According to TASK, an O vacancy near the interface of amorphous Al2O3 on amorphous InGaZn4O7 (6.7 Å into the amorphous InGaZn4O7 from interface 2, at a site bonded to 1 Ga + 1 In + 1 Zn) (remark: one site in one model; shallow levels aren't counted; a lower structure may be missing) has a stable charge with the Fermi level at the VBM of amorphous InGaZn4O7 of 2 e and a stable charge with the Fermi level at the CBM of amorphous InGaZn4O7 of 0.00 e. At the TASK level, N on O's site with added H near the interface of amorphous HfO2 on amorphous InGaZn4O7 (2.7 Å into the amorphous InGaZn4O7 from interface 1) (remark: one site in one model; shallow levels aren't counted; the passivant doesn't stay bonded at the defect; includes a wider rearrangement of the stack) shows a stable charge with the Fermi level at the VBM of amorphous InGaZn4O7 of 4 e and a stable charge with the Fermi level at the CBM of amorphous InGaZn4O7 of 0.00 e.